Calculated properties

[PET-MAD-S 1.6 (machine-learned potential)] ScHfN (P3m1), (11-20) surface, 4.8 Å film: surface energy per unit area = 2.04 J m-2
[DFT-r2SCAN] ZnNbF₆ (P312, trigonal), neutral F self-interstitial (Fᵢ), supercell size: 24 atoms: density of states within about 0.4 eV of the Fermi energy = 0.647 states/eV per atom
[vdW-DF2] SnO₂ (tin dioxide) (Pnma, orthorhombic), (0 0 1) surface, 11.3 Å thick: electron affinity χ = 6.81 eV [experimental value: SnO2 (P42/mnm): electron affinity = 4.9 eV]
[DFT-PBEsol] Ti₂TaCo₃ (P4/mmm, tetragonal), Hf substituting for Ti (HfTi), 1 out of 8: density of states within about 0.4 eV of the Fermi energy = 1.051 states/eV per atom